tetragonal Ge2 Mo1 Ti3 [P4/mmm, tetragonal] by HISS → density of states within about 0.2 eV of the Fermi energy 0.409 states/eV per atom
hexagonal B2 Co3 Sc1 [P6/mmm, hexagonal], uniaxial strain ∥ [11-20]: +3%, transverse dimensions constant by DFT-HSE06 → density of states within about 0.2 eV of the Fermi energy 0.239 states/eV per atom, elastic strain energy 10.89 meV atom⁻¹, stress along the uniaxial loading direction (positive for tension) 11.65 GPa
orthorhombic Al1 In3 N1 Sb3 [Amm2, orthorhombic] by r2SCAN+D3(BJ) → density of states within about 0.2 eV of the Fermi energy 0.204 states/eV per atom
hexagonal B1 Fe1 [P-6m2, hexagonal], (11-20) in-plane biaxial strain of +2.25%, no out-of-plane cell relaxation by DFT-HSE06 → density of states within about 0.2 eV of the Fermi energy 0.284 states/eV per atom, average Fermi velocity 5.509 10⁵ m/s, elastic strain energy 19.73 meV atom⁻¹, average in-plane normal stress (+ tensile, − compressive) 17.07 GPa
tetragonal Ba1 Ca1 Sb1 [P4/nmm, tetragonal] by DFT-HSE06 → density of states within about 0.2 eV of the Fermi energy 1.334 states/eV per atom
hexagonal Ag4 In3 Sn1 [P-6m2, hexagonal] by AM05 (remark: doubtful) → density of states within about 0.2 eV of the Fermi energy 0.437 states/eV per atom
tetragonal Ag1 Al3 Ni2 [P4/mmm, tetragonal] by DFT-HSE06 → density of states within about 0.2 eV of the Fermi energy 0.235 states/eV per atom
monoclinic Hf1 Nb5 [C2/m, monoclinic], -0.5% axial strain in the [100] direction by WC → density of states within about 0.2 eV of the Fermi energy 1.508 states/eV per atom
antiperovskite Ni3ZnC, (001) in-plane biaxial strain of +1.6%, no out-of-plane cell relaxation by SCAN → density of states within about 0.2 eV of the Fermi energy 0.928 states/eV per atom
rhombohedral Co3 Ga1 Sc2 [R-3m, rhombohedral] by DFT-r2SCAN → density of states within about 0.2 eV of the Fermi energy 1.138 states/eV per atom
rhombohedral Pb1 Sn1 [R-3m, rhombohedral] by DFT (LDA) → density of states within about 0.2 eV of the Fermi energy 0.127 states/eV per atom
TiCu3 [Pmmn], -1.5% uniaxial strain along [100], other dimensions held by SG4 → density of states within about 0.2 eV of the Fermi energy 0.648 states/eV per atom, elastic strain energy 2.883 meV atom⁻¹, stress along the uniaxial loading direction (positive for tension) -4.620 GPa
tetragonal Pd1 Ta1 [P4/nmm, tetragonal], -0.8% axial strain in the [100] direction by DFT-PBEsol → density of states within about 0.2 eV of the Fermi energy 0.548 states/eV per atom, average Fermi velocity 4.491 10⁵ m/s, elastic strain energy 0.392 meV atom⁻¹, stress along the uniaxial loading direction (positive for tension) -0.850 GPa
monoclinic Al2 As1 Ga1 In1 N3 [Pm, monoclinic] by DFT-PBEsol → density of states within about 0.2 eV of the Fermi energy 0.126 states/eV per atom
ZrAuLi [I4mm], on the lattice of ZrAuCu by DFT-HSE06 (remark: doubtful: the average over energy may be far from the value at the Fermi level itself, and can even change the other way) → density of states within about 0.2 eV of the Fermi energy 0.183 states/eV per atom
orthorhombic Sc1 V5 [Cmmm, orthorhombic] by HSE03+SOC → density of states within about 0.2 eV of the Fermi energy 1.132 states/eV per atom
rhombohedral C2 Ta1 Y1 [R-3m, rhombohedral] by r2SCAN+SOC → density of states within about 0.2 eV of the Fermi energy 0.146 states/eV per atom
Sc6SiGeC2 [Fm-3m] by DFT-PBEsol → density of states within about 0.2 eV of the Fermi energy 0.458 states/eV per atom
trigonal Ag2 Mg1 Ni3 [P-3m1, trigonal] by DFT-r2SCAN → density of states within about 0.2 eV of the Fermi energy 0.555 states/eV per atom
tetragonal Ga1 Rh2 V1 [P4/mmm, tetragonal] by AM05 → density of states within about 0.2 eV of the Fermi energy 0.648 states/eV per atom, average Fermi velocity 4.580 10⁵ m/s
monoclinic Ga2 Hg2 S3 Se1 [Cm, monoclinic] by rVV10 → density of states within about 0.2 eV of the Fermi energy 0.437 states/eV per atom
SrZn3Ag2 [P6/mmm] by AM05 → density of states within about 0.2 eV of the Fermi energy 0.481 states/eV per atom
trigonal ordered InP0.25Sb0.75 [P3m1, trigonal] by DFT-r2SCAN → density of states within about 0.2 eV of the Fermi energy 0.039 states/eV per atom
Pd2B [Pnnm] by DFT-r2SCAN → density of states within about 0.2 eV of the Fermi energy 0.258 states/eV per atom